Computed values

the gas-phase dissociation NClBr2 → NBr2 + Cl / ωB97M-V//ωB97X-D3(BJ) (remark: not checked against measurements) / bond dissociation energy D_0: 1.63 eV
the gas-phase dissociation TiCl3(NEt2) → TiCl3 + NEt2 / r²SCAN-D4//ωB97X-D3(BJ) (remark: not checked against measurements) / bond dissociation energy D_0: 3.18 eV
gas-phase dissociation ZrCp(OH) → ZrCp + OH / PBE0-D3(BJ)//ωB97X-D3(BJ) (remark: not checked against measurements; a ground state's spin is unsure) / bond dissociation energy D_0: 5.44 eV
gas-phase dissociation InMe2(CF3) → InMe(CF3) + CH3 / B2GP-PLYP-D3(BJ)//ωB97X-D3(BJ) (remark: not checked against measurements) / bond dissociation energy D_0: 2.65 eV
reaction COBr2(g) → COBr(g) + Br(g) / PBE0-D3(BJ)//ωB97X-D3(BJ) (remark: not checked against measurements) / bond dissociation energy D_0: 2.50 eV
reaction SiFI2(g) → SiFI(g) + I(g) / B2GP-PLYP-D3(BJ)//ωB97X-D3(BJ) (remark: not checked against measurements) / bond dissociation energy D_0: 1.46 eV
gas-phase dissociation GaMe3(NMe3) → GaMe2(NMe3) + CH3 / PBE0-D3(BJ)//ωB97X-D3(BJ) (remark: not checked against measurements) / bond dissociation energy D_0: 3.23 eV
the gas-phase dissociation MnMe2 → MnMe + CH3 / PBE0-D3(BJ)//ωB97X-D3(BJ) (remark: not checked against measurements; a ground state's spin is unsure) / bond dissociation energy D_0: 2.69 eV